With DFT (r2SCAN), we obtain for tetragonal YRhIrSi2 in I-4m2 an elastic constant C11 of 306 GPa, an elastic constant C12 of 141 GPa, an elastic constant C13 of 101 GPa, an elastic constant C33 of 292 GPa, an elastic constant C44 of 104 GPa and an elastic constant C66 of 145 GPa.
Calculations on hexagonal La3PdGa3Ge2 in P-62m with DFT (r2SCAN) yield an elastic constant C11 of 89.7 GPa, an elastic constant C12 of 63.1 GPa, an elastic constant C13 of 53.8 GPa, an elastic constant C33 of 151 GPa and an elastic constant C44 of 61.2 GPa.
With DFT (r2SCAN), we obtain for tetragonal TiCo8 in I4/mmm an elastic constant C11 of 338 GPa, an elastic constant C12 of 87.5 GPa, an elastic constant C13 of 163 GPa, an elastic constant C33 of 250 GPa, an elastic constant C44 of 135 GPa and an elastic constant C66 of 45.4 GPa.
Calculations on hexagonal La5Pb3P in P63/mcm with DFT (r2SCAN) yield an elastic constant C11 of 112 GPa, an elastic constant C12 of 33.0 GPa, an elastic constant C13 of 31.6 GPa, an elastic constant C33 of 69.6 GPa and an elastic constant C44 of 24.7 GPa.
With DFT (r2SCAN), we obtain for hexagonal ZrCo6Si4 in P-6m2 an elastic constant C11 of 354 GPa, an elastic constant C12 of 129 GPa, an elastic constant C13 of 144 GPa, an elastic constant C33 of 350 GPa and an elastic constant C44 of 133 GPa.
Calculations on Ti2NbGa3 in Cmmm with DFT (r2SCAN) yield an elastic constant C11 of 190 GPa, an elastic constant C12 of 117 GPa, an elastic constant C13 of 106 GPa, an elastic constant C22 of 192 GPa, an elastic constant C23 of 105 GPa and an elastic constant C33 of 208 GPa.
Calculations on monoclinic Ca5Ag4 in C2/m with DFT (r2SCAN) yield an elastic constant C11 of 46.1 GPa, an elastic constant C12 of 25.3 GPa, an elastic constant C13 of 27.3 GPa, an elastic constant C22 of 44.6 GPa, an elastic constant C23 of 30.3 GPa and an elastic constant C33 of 37.5 GPa.
With DFT (r2SCAN), we obtain for tetragonal La2Ni3ZnGe4 in P-4m2 an elastic constant C11 of 196 GPa, an elastic constant C12 of 53.3 GPa, an elastic constant C13 of 84.9 GPa, an elastic constant C33 of 170 GPa, an elastic constant C44 of 72.3 GPa and an elastic constant C66 of 45.2 GPa.
Calculations on monoclinic Fe6O7F5 in C2 with r²SCAN+U yield an elastic constant C44 of 53.8 GPa, an elastic constant C55 of 65.7 GPa, an elastic constant C66 of 48.3 GPa, an elastic constant C15 of 42.9 GPa, an elastic constant C25 of 41.4 GPa and an elastic constant C35 of 43.4 GPa.
Calculations on C20H13ClS in P-1 with r²SCAN+rVV10 yield an elastic constant C44 of 2.6 GPa, an elastic constant C55 of 5.6 GPa, an elastic constant C66 of 7.5 GPa, an elastic constant C14 of -1.6 GPa, an elastic constant C15 of -0.3 GPa and an elastic constant C16 of -0.2 GPa.
Calculations on monoclinic Ni4ZnSb in C2/m with DFT (r2SCAN) yield an elastic constant C46 of -16.3 GPa.
Calculations on BaHo4Si5O17 in P21/m with DFT (r2SCAN) yield an elastic constant C46 of 18.9 GPa.
Calculations on orthorhombic Cs3SbO4 in Pnma with r²SCAN+rVV10 yield an elastic constant C44 of 13.7 GPa, an elastic constant C55 of 10.8 GPa and an elastic constant C66 of 14.7 GPa.
Calculations on C6H8Be2F6N4 in C2/c with r²SCAN+rVV10 yield an elastic constant C44 of 11.9 GPa, an elastic constant C55 of 10.2 GPa, an elastic constant C66 of 24.4 GPa, an elastic constant C15 of -3.6 GPa, an elastic constant C25 of -1.9 GPa and an elastic constant C35 of 3.6 GPa.
Calculations on monoclinic Ga4SiO8 in C2/m with DFT (r2SCAN) yield an elastic constant C44 of 90.3 GPa, an elastic constant C55 of 76.4 GPa, an elastic constant C66 of 99.1 GPa, an elastic constant C15 of -28.6 GPa, an elastic constant C25 of -9.2 GPa and an elastic constant C35 of -15.5 GPa.
Calculations on Sr3IrO6 in P21/c with DFT (r2SCAN) yield an elastic constant C46 of 9.0 GPa.